r2SCAN run on Sc-Zr-Ru-Ga compound ScZrRuGa (P4mm) finished: lightness (L*) = 80, CIELAB a* (+ red, − green) = 0.00, yellowness (b*) = 2, C* value in CIELAB color space = 2